First-principles data

CoAu2Ni3Si6 (space group P4mm) / MACE-MPA-0 (machine-learned potential) (remark: doubtful: it relaxed to a cell whose proportions differ from the given one's by over 8%) / V/N: 13.0 Å³/atom